DFT results

formula	space group	system	method	result
CaMn2As2	P-3m1	transition: Néel	r2SCAN fit to orders	Weiss temperature θ from a fit to spin-configuration energies -2110 K
Lu2FeN3	Immm	transition: Néel	r2SCAN fit to orders	Weiss temperature θ from a fit to spin-configuration energies -634 K; magnon bandwidth from energy mapping 190 meV; spin-wave velocity (total-energy mapping) 83.6 km/s